compound & space group & case & functional & remark & surface formation energy [J/m^2] \\
\hline
As1 Se2 & C2 & (1 1 1) slab & r2SCAN+D4 & may be polar & 0.4 \\
O3 Rb2 Ti1 & Cmce & (0 1 0) slab & r2SCAN+rVV10 & - & 0.3 \\
Co3Sn7 & Im-3m & (111) surface, no spin & r2SCAN & - & 0.6 \\
Ge4 Ir1 Ni3 & Pm & (1 0 1) slab, nonmagnetic calculation & r2SCAN & - & 1.6 \\
Fe5 Ti1 & Cmmm & (1 3 1) slab & r2SCAN & - & 2.4 \\
B2 Ir2 Sr1 & Fddd & (1 1 0) slab & r2SCAN & - & 1.5 \\
Cs6 K7 & P6₃/mmc & (112̄1) slab & r2SCAN+rVV10 & - & 0.1 \\
Bi1 Ga1 In2 S6 & P2₁/m & (3 0 1̄) slab & r2SCAN+rVV10 & - & 0.4 \\
In1 La2 Rh2 & C2/c & (0 2 1) slab & r2SCAN & - & 0.9 \\
As8 B15 Ga1 P8 & C2 & (0 0 1) slab & r2SCAN & - & 1.6 \\
I4 Li2 Sr1 & Cmmm & (1 1 0) slab & r2SCAN+rVV10 & - & 0.1 \\
Hf1 Sb1 Tc2 & Fm3̄m & (3 1 1) slab, same facet, different termination & r2SCAN+rVV10 & - & 2.6 \\